Computed values

r2SCAN+rVV10 run on Sr4RhBr3 (space group P2/c) finished: per-atom electron population of the occupied Rh(4d) states = 9.1, occupied Rh 4d band centre relative to EF = -1.96 eV, per-atom electron population of the occupied Br(4p) states = 5.7, occupied Br 4p band centre relative to EF = -6.20 eV
DFT-r2SCAN run on La5Sn2Sb (space group I4/mcm) finished: per-atom electron population of the occupied Sn(5p) states = 2.8, occupied Sn 5p band centre relative to EF = -1.75 eV, per-atom electron population of the occupied Sb(5s) states = 1.5, occupied Sb 5s band centre relative to EF = -9.30 eV, per-atom electron population of the occupied Sb(5p) states = 3.7, occupied Sb 5p band centre relative to EF = -2.59 eV
DFT-r2SCAN run on filled skutterudite LaOs4P12 (space group Im-3) finished: per-atom electron population of the occupied P(3p) states = 3.4, occupied P 3p band centre relative to EF = -3.86 eV
r2SCAN+rVV10 run on La4RuN (space group C2/m) finished: per-atom electron population of the occupied La(5d) states = 1.9, occupied La 5d band centre relative to EF = -1.86 eV, per-atom electron population of the occupied La(4f) states = 0.2, occupied La 4f band centre relative to EF = -1.96 eV, per-atom electron population of the occupied Ru(4d) states = 7.3, occupied Ru 4d band centre relative to EF = -2.33 eV
r2SCAN+U+rVV10 run on Rb3AgCu2Cl8 (space group C2/m) finished: per-atom electron population of the occupied Cl(3p) states = 5.6, occupied Cl 3p band center relative to the valence band maximum = -2.45 eV
DFT-r2SCAN run on Sr2AuSi3 (space group Fmmm) finished: per-atom electron population of the occupied Au(5d) states = 9.7, occupied Au 5d band centre relative to EF = -5.41 eV, per-atom electron population of the occupied Si(3p) states = 3.4, occupied Si 3p band centre relative to EF = -3.04 eV
DFT-r2SCAN run on SnGe4O9 (space group C2) finished: per-atom electron population of the occupied Ge(4p) states = 1.0, occupied Ge 4p band center relative to the valence band maximum = -5.05 eV, per-atom electron population of the occupied O(2p) states = 5.0, occupied O 2p band center relative to the valence band maximum = -3.26 eV
DFT-r2SCAN run on Ca2AuZn3Ge4 (space group P-4m2) finished: per-atom electron population of the occupied Ge(4p) states = 3.7, occupied Ge 4p band centre relative to EF = -3.12 eV
r2SCAN+rVV10 run on TaMoSe2S2 (space group P-6m2) finished: per-atom electron population of the occupied Ta(5d) states = 3.8, per-atom electron population of the occupied Mo(4d) states = 5.2, occupied Mo 4d band centre relative to EF = -2.64 eV, per-atom electron population of the occupied Se(4p) states = 4.2, occupied Se 4p band centre relative to EF = -3.14 eV, per-atom electron population of the occupied S(3p) states = 4.4
DFT-r2SCAN run on K2NaYF6 (space group Fm-3m) finished: per-atom electron population of the occupied K(3p) states = 6.0, occupied K 3p band center relative to the valence band maximum = -10.00 eV, per-atom electron population of the occupied Y(4d) states = 1.1, occupied Y 4d band center relative to the valence band maximum = -1.38 eV, per-atom electron population of the occupied F(2p) states = 5.7, occupied F 2p band center relative to the valence band maximum = -0.74 eV
DFT-r2SCAN run on Sc4SiTeSe2 (space group P2/m) finished: per-atom electron population of the occupied Te(5p) states = 4.6, occupied Te 5p band centre relative to EF = -4.30 eV, per-atom electron population of the occupied Se(4p) states = 4.8, occupied Se 4p band centre relative to EF = -4.77 eV
DFT-r2SCAN run on Ca4IrGa3 (space group Pmm2) finished: per-atom electron population of the occupied Ir(5d) states = 8.5, occupied Ir 5d band centre relative to EF = -2.16 eV, per-atom electron population of the occupied Ga(4s) states = 1.4, occupied Ga 4s band centre relative to EF = -6.18 eV, per-atom electron population of the occupied Ga(4p) states = 2.8, occupied Ga 4p band centre relative to EF = -1.87 eV